DFT results

Experiment gives La2Al2O6 (R-3c) a formation enthalpy of -3588 kJ/mol (298 K).
Q: What does r2SCAN+rVV10 give for cubic perovskite AlLaO3?
A: The E_form is -3.8 eV per atom.

Q: What does SevenNet-l3i5 (machine-learned potential) give for AlSiW6 (Pm-3, no. 200)?
A: The lowest zone-center optical phonon frequency (negative if imaginary) is 89.60 cm-1.

Q: What does MACE-MPA-0 (machine-learned potential) give for CLi4OTe6 (P-62m, no. 189)?
A: The E_form is -0.3 eV per atom.

Q: What does DFT-PBEsol give for B2 MgAg (Pm-3m)?
A: The N(E) within ~0.2 eV of E_F is 0.280 states/eV per atom and the average v_F is 12.71 10⁵ m/s.

Task: estimate the DFT-PBEsol result for CrO6Te (P4cc, no. 103) (at 2.5 GPa).
Answer: cell length a 4.976 Å, lattice constant c 7.701 Å, ρ 4.799 g/cm^3, ⟨d_NN⟩ 1.767 Å and avg. NN distance at the Te site (5 neighbors) 1.914 Å

Q: What does DFT-PBE give for Mg2Pb (Fm-3m, no. 225) (at 8 GPa)?
A: The N(E) within ~0.2 eV of E_F is 0.071 states/eV per atom.

Q: What does DFT-PBE give for a sheet of SnSSe (+2% biaxial strain in its plane)?
A: The ionization potential is 6.2 eV.

Task: estimate the DFT (LDA) result for MoN3W2 (Imm2, no. 44) (Imm2 site ordering, fraction of unlike pairs = 42%) (remark: doubtful: it includes the strain energy of another functional's geometry).
Answer: configurational energy relative to the ordered Imm2 structure containing 50% unlike pairs 0.846 meV per atom

As measured, GaP (zincblende, F-43m) has a formation enthalpy of -102.5 kJ/mol (300 K).
Task: estimate the DFT-PBEsol result for wurtzite GaP (P63mc, no. 186).
Answer: E_form -0.4 eV per atom

Q: What does DFT-PBE give for Sr2TiN2Br2 (I4/mmm) (at 10 GPa)?
A: The cell volume per atom is 18 Å^3/atom.

Task: estimate the DFT-PBE result for BaHf2O6Sr (P4/mmm, no. 123) (ε_[110] = +1%, uniaxial) (remark: doubtful: the cells may differ in a second way, such as a distortion that only some of them made, so their differences needn't come from the stated change).
Answer: average Poisson strain -0.340 %

Q: What does PBE+D3(BJ) give for PtSSe3V (P3m1, no. 156) (-1.6% equibiaxial strain in (0001))?
A: The N(E) within ~0.2 eV of E_F is 0.372 states/eV per atom, the DOS spin polarization near E_F is 59.24 %, the maximum spin magnetic moment on a single atom is 1.190 Bohr magnetons, the strain energy is 4.464 meV per atom and the mean in-plane normal stress in the tension-positive convention is -2.248 GPa.

Q: What does DFT-PBE give for ClO4PSn2 (Ama2, no. 40) (remark: doubtful)?
A: The m_e* is 0.56 m_e.

Q: What does PET-OMat-S (machine-learned potential) give for As2Ga2InSb (Cm, no. 8)?
A: The lowest zone-center optical phonon frequency (negative if imaginary) is 54.51 cm-1.

Q: What does PET-OMat-S (machine-learned potential) give for AlIn2P3 (P3m1, no. 156)?
A: The cell volume per atom is 24 Å^3/atom.

Task: estimate the optB88-vdW result for NbMoO5 (I4mm) (at 5 GPa).
Answer: cell volume per atom 18 Å^3/atom